Calculated properties

Within r2SCAN+rVV10, Sn2Te5 (C2/m) is found to have a crystal density of 5.93 g/cm^3, an energy above the convex hull of competing phases of 74 meV/atom and a cohesive energy (E_coh) of 2.87 eV atom⁻¹.
LiAlS2 (Pna2_1) was studied in r2SCAN+rVV10, where its calculated Eg equals 4.73 eV.
Within r²SCAN, the (210) surface of Mo3Ni (Pm-3n) (no spin) is found to have an E_vac − EF of 4.46 eV.
Within HSE06, Hf3SnO8 (P2) is found to have a calculated min. direct gap of 5.63 eV and a bandgap calculated with spin–orbit coupling (SOC) of 5.51 eV.
An isolated Cl solute atom in TiV2C2 (Immm) was studied in r²SCAN, where its solution energy of Cl on the C site equals 1.58 eV, its ΔH_sol(Cl on C site) at saturation equals 4.18 eV and its change in supercell volume on replacing one carbon atom with chlorine equals 8.8 Å3.
Within r²SCAN, Sr2Ag6In (P-3m1) is found to have a cell volume per atom of 23.2 Å³/atom.
Within r2SCAN+rVV10, pyrite-type MgTe2 (Pa-3) is found to have a modulus of rigidity of 26 GPa and an E-modulus of 66 GPa.
Within r2SCAN, with faces that a learned potential relaxed and DFT didn't, SrNiZn (C2/m) is found to have a 5 nm particle formation energy from slabs optimized with a machine learning potential rather than DFT of 0.000 eV atom⁻¹.